First-principles data

Q: What does r2SCAN give for HfInS2 (R-3m)?
A: The product of resistivity and electron mean free path in the ab plane is 13.63 10⁻¹⁶ Ω m² and the c-axis resistivity–mean free path product is 77.17 10⁻¹⁶ Ω m².

Task: estimate the PBEsol result for LuRuIrGa2 (I-4m2).
Answer: product of resistivity and electron mean free path in the ab plane 24.06 10⁻¹⁶ Ω m², c-axis resistivity–mean free path product 49.46 10⁻¹⁶ Ω m², Poisson's ratio ν_H in the Hill approximation 0.430, longitudinal sound velocity v_l (polycrystalline) 3.839 km/s, v_t (polycrystal) 1.346 km/s and Debye temperature derived from elastic moduli 176.6 K

Q: What does PBEsol give for SrCa2CuN (P4/mmm)?
A: The product of resistivity and electron mean free path in the ab plane is 21.82 10⁻¹⁶ Ω m², the c-axis resistivity–mean free path product is 21.34 10⁻¹⁶ Ω m², the Poisson's ratio ν_H in the Hill approximation is 0.252, the longitudinal sound velocity v_l (polycrystalline) is 5.001 km/s, the v_t (polycrystal) is 2.879 km/s and the Debye temperature derived from elastic moduli is 332.2 K.

Task: estimate the r2SCAN result for YTiRuAg (P4mm) (at the lattice parameters of YScRuAg).
Answer: product of resistivity and electron mean free path in the ab plane 13.32 10⁻¹⁶ Ω m² and c-axis resistivity–mean free path product 14.79 10⁻¹⁶ Ω m²

Q: What does PBEsol give for TaCu2Al3 (P4/mmm)?
A: The product of resistivity and electron mean free path in the ab plane is 11.73 10⁻¹⁶ Ω m², the c-axis resistivity–mean free path product is 12.95 10⁻¹⁶ Ω m², the Poisson's ratio ν_H in the Hill approximation is 0.309, the longitudinal sound velocity v_l (polycrystalline) is 5.439 km/s, the v_t (polycrystal) is 2.857 km/s and the Debye temperature derived from elastic moduli is 394.7 K.

Q: What does PBEsol give for LaAg3Ga (I4mm)?
A: The product of resistivity and electron mean free path in the ab plane is 11.77 10⁻¹⁶ Ω m², the c-axis resistivity–mean free path product is 12.65 10⁻¹⁶ Ω m² and the Poisson's ratio ν_H in the Hill approximation is 0.417.

Task: estimate the r2SCAN result for ZrSi2Ge (I4/mmm).
Answer: product of resistivity and electron mean free path in the ab plane 8.647 10⁻¹⁶ Ω m² and c-axis resistivity–mean free path product 9.792 10⁻¹⁶ Ω m²

Q: What does r2SCAN+rVV10 give for ZrCdCu (P-6m2)?
A: The product of resistivity and electron mean free path in the ab plane is 31.24 10⁻¹⁶ Ω m² and the c-axis resistivity–mean free path product is 5.869 10⁻¹⁶ Ω m².

Q: What does r2SCAN give for Au2PdSn (I-4m2)?
A: The product of resistivity and electron mean free path in the ab plane is 9.643 10⁻¹⁶ Ω m² and the c-axis resistivity–mean free path product is 11.98 10⁻¹⁶ Ω m².

Q: What does r2SCAN give for Hf2RuNi (P4/mmm) (at the lattice parameters of Hf2RuRh)?
A: The product of resistivity and electron mean free path in the ab plane is 12.68 10⁻¹⁶ Ω m² and the c-axis resistivity–mean free path product is 8.074 10⁻¹⁶ Ω m².

Task: estimate the PBEsol result for Ag2Cu (I4/mmm).
Answer: product of resistivity and electron mean free path in the ab plane 8.231 10⁻¹⁶ Ω m² and c-axis resistivity–mean free path product 8.561 10⁻¹⁶ Ω m²

Task: estimate the PBEsol result for face-centered cubic platinum (uniaxial strain ε = +2% along [001]).
Answer: product of resistivity and electron mean free path in the ab plane 3.441 10⁻¹⁶ Ω m², c-axis resistivity–mean free path product 3.537 10⁻¹⁶ Ω m², total energy per atom referenced to zero strain 3.151 meV/atom and uniaxial stress σ (positive in tension) 3.416 GPa

Q: What does PBEsol give for LaAuGe (P-6m2)?
A: The product of resistivity and electron mean free path in the ab plane is 24.12 10⁻¹⁶ Ω m² and the c-axis resistivity–mean free path product is 12.92 10⁻¹⁶ Ω m².

Task: estimate the r2SCAN result for ordered Zr0.5Ti0.5Sb (R-3m).
Answer: product of resistivity and electron mean free path in the ab plane 13.99 10⁻¹⁶ Ω m² and c-axis resistivity–mean free path product 14.01 10⁻¹⁶ Ω m²

Q: What does PBEsol give for NbWAl (I4mm) (on the lattice of VWAl)?
A: The product of resistivity and electron mean free path in the ab plane is 13.93 10⁻¹⁶ Ω m² and the c-axis resistivity–mean free path product is 10.61 10⁻¹⁶ Ω m².

Q: What does PBEsol give for rhodium (P6_3/mmc) (+2% (0001) biaxial strain, out-of-plane dimension fixed)?
A: The product of resistivity and electron mean free path in the ab plane is 4.351 10⁻¹⁶ Ω m², the c-axis resistivity–mean free path product is 3.635 10⁻¹⁶ Ω m², the total energy per atom referenced to zero strain is 22.61 meV/atom and the average in-plane stress (σ_xx + σ_yy)/2 (tensile > 0) is 12.37 GPa.